DFT results

Compound & Space group & Case & Method & Remark & Result \\
\hline
SiH$_{4}$ on AlN(0001) with the top Al atoms 75% OH- and 25% H$_{2}$O-covered & - & molecular adsorbate, areal density 1.00 nm⁻² & rev-vdW-DF2//r2SCAN+rVV10 & not checked against measurements; the slab has an unscreened polarization field; the surface is metastable, as it has a lower form & adsorption energy E$_{ads}$ (negative = exothermic) -0.19 eV \\
a-Si$_{3}$N$_{4}$ with 4.3 NH$_{2}$/nm² and 4.3 NH/nm² & - & reaction NH2* + Hthd → thd* + NH3 (Hthd = 2,2,6,6-tetramethyl-3,5-heptanedione (enol)), A = 2.33 nm² per cell & r2SCAN+rVV10 & this method missed its lab check on barriers; a higher saddle may lie on the way; its edge-sharing tetrahedra may be unusually reactive; one patch of a glass that a learned potential made; the slab has a lower form & energy barrier with respect to the adsorbed state 1.07 eV; transition-state energy relative to the separated reactants 0.21 eV \\
reaction Rh(acac)3* → Rh(CH3C(O)CHC(CH2)O)(acac)2* + H* on Rh(111) precovered with 3.8 NH per nm² & - & 1.57 nm² cell, acac: acetylacetonate & optB88-vdW//rev-vdW-DF2 & the same calculation in rev-vdW-DF2 missed its lab check on clean surfaces' barriers; any barrier to entering the layer is left out & transition-state energy relative to the gas-phase reactant -0.94 eV \\
h-boron nitride & - & $\mathrm{O_{N}}$, at the measured lattice, charge 0, spin 1/2, about Cs symmetry, nucleus: N with 3 B at 1.43 to 1.46 Å, 3.88 Å from the atom with the most spin, mean of 2 alike & HSE & - & principal component of A(¹⁴N) with the smallest absolute value 0.22 MHz; ¹⁴N A-tensor eigenvalue of intermediate magnitude 0.34 MHz; principal ¹⁴N hyperfine coupling constant of largest magnitude 0.63 MHz; core-polarization contribution to the ¹⁴N isotropic hyperfine coupling constant 0.05 MHz \\
amorphous InGaZnO4 & - & Zn atom (bonded to 4 O; 3.21 Å from the defect) at an O vacancy holding one H (charge -1; as H on metal; the missing O was bonded to 1 Ga and 2 Zn; nearest metals Ga at 1.7 Å, Zn at 1.9 Å, Zn at 2.1 Å, Ga at 3.2 Å and Ga at 3.6 Å) & r²SCAN & such values missed their lab check; a learned potential made the glass; it may ionize in a larger cell; metals trap two of the electrons, and in HSE06 such forms are almost never as stable as charge +1 & QCC C_Q for Zn-67 -18.5 MHz; EFG asymmetry parameter η 0.77 \\
cubic tantalum carbide & Fm$\bar{3}$m, #225 & randomly distributed substitutional Ru on Ta sites, concentration 6% on the tantalum sublattice, 2.9 per 100 sites overall & r2SCAN on PBEsol geometries & - & approximate Ta share of the projected DOS at the Fermi level 76 %; approximate C share of the projected DOS at the Fermi level 15 %; approximate Ru share of the projected DOS at the Fermi level 9 % \\
amorphous oxide of In and Zn in the atomic ratio 1:1 & - & O atom (bonded to 2 In and 2 Zn; 2.75 Å from the defect) at interstitial H (charge -1; as H on metal; nearest metals In at 1.8 Å, Zn at 2.3 Å, Zn at 2.6 Å, Zn at 2.7 Å and In at 3.2 Å) & LAK on r2SCAN geometries & such values missed their lab check; a learned potential made the glass; usually not the lowest form at this charge & C_Q(¹⁷O) -1.48 MHz \\
reaction Mo(CH2CHCH2)Cp(CO)2* → Mo(CH2CHCH2)(CO)2* + (Cp)* on Mo(321) & - & - & harmonic transition-state theory on rev-vdW-DF2 & this method missed its lab check on barriers; the barrier may be far too high, as the path may not begin at the reactant's lowest pose & 200 °C forward rate constant, log10(k/s⁻¹) 2.5; 300 °C forward rate constant, log10(k/s⁻¹) 4.6; 400 °C forward rate constant, log10(k/s⁻¹) 6.1; 300 °C reverse rate constant per site at unit coverages, log10(k/s⁻¹) -8.5; log10 of the reaction probability per incident gas molecule at 300 °C 0.0 \\
gallium nitride & - & $\mathrm{F_{N}}$-$\mathrm{B_{Ga}}$ complex, charge 0, C3v symmetry, local vibrational mode: the 2nd highest of 5, 2-fold degenerate & r²SCAN & may lie within the host's longitudinal optical band & harmonic frequency 779 1/cm; harmonic mode frequency computed with fewer finite displacements for comparison across exchange-correlation functionals 784 1/cm; harmonic vibrational frequency with the defect's ¹¹B replaced by ¹⁰B 800 1/cm \\
OH-for-Se substitution in a free-standing octahedral (1T) HfSe$_{2}$ monolayer & - & - & HSE & such values missed their lab check & transition level (+/−) above E$_{v}$ 1.12 eV; transition level (+/−) below E$_{c}$ 0.24 eV; absolute (+1/-1) transition level (vacuum level = 0) -5.02 eV \\
the third intermediate in the aqueous cleavage of the Hf-O bond of Hf(OH)3-OZr(OH)3 (a cluster model of doped or mixed HfO2) by HF2⁻ & - & 3 further explicit waters, etchant at 1 mol/L, a path on which the metal first binds the new group; at this point: with the bond whole and a new group other than water on the metal & ωB97M-V/SMD//B3LYP-D4 & - & Wiberg bond index of the Hf–O bond to the leaving group 0.50; IAO net charge q(Hf) of the central atom 1.76 e; IAO atomic charge on the departing O atom -0.84 e \\
dried non-crystalline SiO$_{2}$ featuring exposed, strained Si sites and free OH groups at an areal density of 1.4 nm⁻² & - & inhibitor layer of aniline (bound by aniline → C6H6N* + H*, opening a bond of the surface), lateral cell area 1.45 nm², 0.7 molecules per square nanometre & r2SCAN+rVV10 & one patch of a glass that a learned potential made; sensitive to the site; the slab has a lower form & surface coverage θ from the molecules' van der Waals radii 0.24; largest gap diameter 8.0 Å; mean h$_{top}$ of the molecules, measured from the surface 3.1 Å \\
nickel at the coincidence interface of copper (111) with silicon-terminated 3C-SiC(111) & - & solute coverage 1 atom per 0.72 nm², 13:9 coincidence cell, 13.9° rotation, SiC strained -1.4% and -1.4% & r²SCAN & this method missed its lab check; an idealized interface, with no sites tried inside the SiC; the conductor would break within itself first; includes a transfer of charge that parted faces wouldn't have & solute-induced change in the work of separation per solute atom in the Rice-Wang model, solute on the SiC side after fracture (negative = embrittling) 0.39 eV; segregation-induced change in W$_{sep}$ per unit area (solute staying on the SiC fracture surface) 0.09 J/m^2 \\
TiAlN2 & I41/amd & Au migration by the vacancy mechanism, an ordered alloy, on N's site, paired with a vacancy of N & r²SCAN & not checked against measurements; activation energies built on it missed their lab check & migration barrier within the (001) plane 3.88 eV; upper limit on the migration energy for diffusion in all three dimensions 4.05 eV; highest saddle-point energy for solute jumps, relative to the most stable solute–vacancy pair 2.15 eV \\
Si(100)-(2×1), with one OH and one H on each dimer, and every OH on the same side of the row & - & etch step (*Si)2(*SiH)Si(OH) + HBr(g) → (*Si)2SiBr(OH) + *SiH2 (HBr breaking the Si-Si dimer bond), 1.18 nm² cell & ωB97M-V//r2SCAN+rVV10 & not checked against measurements & adsorption energy before reaction (negative if bound) -0.39 eV; energy of the product relative to the separated reactants -1.15 eV \\
oxygen vacancy in amorphous In–Ga–Zn–O (In:Ga:Zn = 2:1:3) & - & simulation cell of 162 atoms, sample ID 3 & HISS + transition-state theory with r2SCAN prefactors & a learned potential made the glass; not checked against measurements; a lower path may be missing & diffusion activation energy of the defect (charge state +2, 100–400 °C) 1.49 eV; log10 of the Arrhenius prefactor of the diffusivity in cm²/s for charge +2 between 100 and 400 °C -1.5 \\
4-cation-layer free-standing (111) slab of cubic P$\bar{4}$3m ZrO$_{2}$ & - & no adsorbates, symmetry imposed & r2SCAN+rVV10 & not checked against measurements; keeps its phase only while its symmetry is held & separation of cation layers 1 and 2 (layer 1 at the face with the higher vacuum level) 2.896 Å; separation of cation layers 2 and 3 (layer 1 at the face with the higher vacuum level) 2.950 Å; separation of cation layers 3 and 4 (layer 1 at the face with the higher vacuum level) 2.895 Å \\
step in which adsorbed H$_{2}$O and adsorbed Cl react to give adsorbed HCl and adsorbed OH on Al/Sc-terminated Al$_{3}$Sc(111) & - & - & optB88-vdW//rev-vdW-DF2 & the same calculation in rev-vdW-DF2 missed its lab check & activation barrier with respect to the separately adsorbed reactants 0.84 eV \\
bare Ir(111) & - & Ru atom (bonded to H and 10 C) of intact adsorbed Ru(EtCp)2, coverage 0.98 per nm² & r2SCAN ΔSCF on r2SCAN+rVV10 geometries & not checked against measurements; partly dissociated, with a bond stretched by over 18%; at best metastable, as a reacted form is lower; less sure for a transition metal in a compound & core-level Ru 3d5/2 binding-energy shift (relative to Ru bonded to 10 C in gaseous Ru(EtCp)2, after adding the adsorbate-free surface's work function) 0.98 eV; initial-state part of the Ru 3d5/2 shift (relative to Ru bonded to 10 C in gaseous Ru(EtCp)2, after adding the adsorbate-free surface's work function) 2.88 eV; final-state (screening) part of the Ru 3d5/2 shift (relative to Ru bonded to 10 C in gaseous Ru(EtCp)2, after adding the adsorbate-free surface's work function) -1.90 eV \\
bare W(110) vs. β-Si$_{3}$N$_{4}$(0001) (6.0 nm⁻² OH, 6.0 nm⁻² NH) & - & initial uptake of tetrakis(dimethylamido)hafnium with no inhibitor, 10 Pa precursor partial pressure & transition-state theory on rev-vdW-DF2//r2SCAN+rVV10 (no better than guessing on published processes) & this method missed its lab check on sticking probabilities; first steps on ideal surfaces, not a film's selectivity; the slab has a lower form; this approach missed its lab check on selectivity; uptake on W(110) may be too high & decimal log of the ratio of uptake rates on W(110) and on OH-terminated Si$_{3}$N$_{4}$ at 150 °C 0.0; decimal log of the ratio of uptake rates on W(110) and on OH-terminated Si$_{3}$N$_{4}$ at 250 °C 0.0; decimal log of the ratio of uptake rates on W(110) and on OH-terminated Si$_{3}$N$_{4}$ at 350 °C 0.3 \\
the reaction SiH3SiH2* → SiH3* + SiH2* on Ni-terminated δ-Ni2Si(100) (axes b < a < c) & - & - & harmonic transition-state theory on r2SCAN+rVV10//rev-vdW-DF2 & the same calculation in rev-vdW-DF2 missed its lab check on barriers; the barrier may be too low, as DFT didn't follow the whole path & 300 °C reverse rate constant per site at unit coverages, log10(k/s⁻¹) 5.0 \\
single Ru adatom on a 1.5% biaxially compressed Ru(0001) surface & - & - & r2SCAN+rVV10 & functionals disagree on its spin & shortest distance to an Ru atom at the transition state of the lowest-barrier hop 2.39 Å; elevation above the unadsorbed surface's outermost atom at the activated state of the easiest hop 1.95 Å; QTAIM (Bader) charge at the saddle point of the lowest-barrier hop 0.08 e; unsigned Hirshfeld spin moment of the adatom in the transition state for the easiest hop 2.13 μ_B \\
vitreous CaMgSi$_{2}$O$_{6}$ & - & reaction Mg-O + H2O → Mg-OH + H-O of one molecule with one Mg-O bond, at one 2.01 Å bond picked as typical, with the attacked Mg bonded to 6 O, and the leaving O to 1 Si, 2 Mg and 1 Ca at angles of 100°, 110° and 126° to the bond, in the product & r2SCAN+rVV10 & a learned potential made the glass; other bonds change too; the attacked bond doesn't fully break & Bader charge on the attacked Mg atom 1.67 e; QTAIM charge of the leaving O atom -1.53 e; Bader charge q of the O from the incoming molecule -1.40 e; partial charge (Bader) on the transferred H 0.64 e \\
a-InGaZnO (In:Ga:Zn = 4:2:3) & - & In atom (with a share of the trapped electrons; neighbours O at 2.17, 2.20, 2.26 and 2.28 Å; nearest metal In at 3.18 Å; 5.02 Å from the defect) at interstitial H (charge -1; as a hydroxyl; nearest metals Zn at 2.5 Å, In at 2.7 Å, In at 2.7 Å, In at 2.9 Å and Ga at 3.1 Å) & LAK ΔSCF on r2SCAN geometries & not checked against measurements; a learned potential made the glass; it may ionize in a larger cell; metals trap two of the electrons, and in HSE06 such forms are almost never as stable as charge +1; without the cell's charged background, about 0.2 eV higher per unit of positive charge & In 3d core-level binding energy shift relative to the In average in the defect-free film -0.37 eV \\
YAG garnet & - & $\mathrm{Zr_{Y}}$ & DD-RSH-CAM & the carriers may be the host's own; a charge may not be stable; this method missed its lab check & q$_{min}$ (lowest stable charge state) -1 e \\
monoclinic hafnium oxide & P2$_{1}$/c, #14 & $\mathrm{Hf_{i}}$, total magnetization (μB): 0 for q = +2, 1 for q = +1 & HISS & a lower electronic state was found; such values missed their lab check & vertical luminescence energy for conduction-band electron capture, initial defect charge +2 0.79 eV; vertical excitation energy from the defect level to the CBM, initial charge state +1 2.47 eV \\
N(CH$_{3}$)$_{2}$* → CH$_{3}$NCH$_{2}$* + H* on Ni/Si-terminated NiSi(111) & - & - & rev-vdW-DF2 & - & C-H bond length in the transition state (breaking bond) 1.77 Å; magnitude of the TS imaginary frequency with the slab atoms held fixed 530 1/cm; total net Bader charge of the adsorbed species in the TS geometry -0.78 e; ΔZPE‡ (forward) -0.13 eV \\
the gas-phase protolysis ScBr3 + HCOOH → Sc(HCOO)Br2 + HBr & - & - & ωB97X-D3(BJ) & - & d(Sc–O) of the new bond in the first product 2.09 Å; MBO(Sc–O) for the new bond in the first product 1.12; net atomic charge of Sc in the first product by Hirshfeld partitioning 0.60 e; H–Br internuclear separation for the new bond in the second-listed product 1.42 Å; Mayer bond index for the H-Br bond formed in the second product 0.99 \\
amorphous In-Ga-Zn oxide (In:Ga:Zn = 10:1:1) & - & In atom (neighbours O at 2.06, 2.12, 2.13, 2.17 and 2.51 Å; nearest metal In at 3.12 Å; 2.24 Å from the defect) at an O vacancy (charge +2; the missing O was bonded to 4 In; nearest metals In at 2.2 Å, In at 2.5 Å, In at 2.6 Å, In at 2.6 Å and In at 3.7 Å) & r²SCAN & not checked against measurements; a learned potential made the glass; without the cell's charged background, about 0.2 eV higher per unit of positive charge; with the core hole its sign may differ & initial-state In 1s core-level binding energy shift relative to the In average in the defect-free film 0.64 eV; initial-state In 1s core-level shift (CLS) from the same atom's binding energy in the pristine structure 0.46 eV \\
wurtzite-structure GaN containing 16.7 at.% calcium and 16.7 at.% titanium relative to total cations & - & (0001) thin film under 0% biaxial strain, one quasirandom Ga$_{32}$Ca$_{8}$Ti$_{8}$N$_{48}$ supercell & r²SCAN & not checked against measurements & longitudinal acoustic velocity along c (open circuit) 7.05 km/s \\
amorphous-phase Ga$_{2}$O$_{3}$ & - & O atom (bonded to 3 Ga; 2.60 Å from the defect) at interstitial H (charge -1; as H on metal; nearest metals Ga at 1.5 Å, Ga at 2.9 Å, Ga at 2.9 Å, Ga at 3.0 Å and Ga at 3.0 Å) & HSE06 on r2SCAN geometries & such values missed their lab check; a learned potential made the glass; usually not the lowest form at this charge; includes a lasting rearrangement of the glass & C_Q(¹⁷O) 6.64 MHz \\
gaseous MoH(CO)4 & - & name: tetracarbonylhydridomolybdenum & B2GP-PLYP-D3(BJ)//ωB97X-D3(BJ) & not checked against measurements & vertical ionisation energy (VIE) 8.08 eV; adiabatic ionisation potential (AIP) 7.32 eV; vertical electron affinity 2.29 eV; adiabatic electron affinity E$_{ea}$ 3.16 eV; first VDE of the corresponding monoanion 3.49 eV \\